First-principles data

formula & space group & case & theory & adsorption energy of whole NH3 in r2SCAN [eV] \\
\hline
cubic perovskite SrCrO3 & Pm-3m & (211) surface & r²SCAN & -0.80 \\
(010) Th5Ge4Se surface & Immm, No. 71 & - & r²SCAN & -1.13 \\
(01-12) LaMgNi2Sn2 surface & P-3m1, No. 164 & - & r²SCAN & -0.94 \\
(111) La2ZnFeO6 surface & C2/m, No. 12 & - & r²SCAN & -0.68 \\
(130) ZnInGeAs3 surface & C2221, No. 20 & - & r²SCAN & -1.17 \\
(110) ordered HgSe0.5S0.5 surface & P-4m2, No. 115 & - & r²SCAN & -0.41 \\
Li2Ba3In5 & P4/mbm & (110) surface & r²SCAN & -0.78 \\
(001) Zr2MoIn surface & P4/mmm, No. 123 & - & r²SCAN & -0.94 \\
(10-10) Sc2InSe surface & P63/mmc, No. 194 & - & r²SCAN & -1.06 \\
(001) Nd4Bi3Te surface & I4/mmm, No. 139 & - & r²SCAN & -0.95 \\
(100) Y4GeS3 surface & I4/mmm, No. 139 & - & r²SCAN & -0.90 \\
(210) MgAlSi surface & Pnma, No. 62 & - & r²SCAN & -0.99 \\
(001) TaP surface & I41md, No. 109 & - & r²SCAN & -1.49 \\
(001) LaSnO surface & P4/nmm, No. 129 & - & r²SCAN & -0.78 \\
Ba2Si & Pnma & (001) surface & r²SCAN & -0.55 \\
Ni2TiSn & Fm-3m & (110) surface & r²SCAN & -1.27 \\